Computed values

Formula, Case, Theory, Remark, ¹¹⁵In quadrupolar coupling constant C_Q [MHz]
low-density a-InGaZnO4 model with ρ = 5.24 g·cm⁻³, "In atom (bonded to 5 O; 2.63 Å from the defect) at an O vacancy (charge +2; the missing O was bonded to 1 In and 2 Ga; nearest metals Ga at 1.9 Å, Ga at 2.0 Å, In at 2.6 Å, In at 3.0 Å and Zn at 3.5 Å)", LAK on r²SCAN geometries, "such values missed their lab check, which had only other elements; a learned potential made the glass", 152